Compound  Space group  System  Functional  Remark  O-O distance (in the most stable configuration found) [Å]
NiAl  Pm-3m  O-O pair (O off-centre on a vacant Ni site), CsCl type structure, 108-site supercell  DFT (r2SCAN)  the two sharing one site, which wasn't tried, may be lower  2.64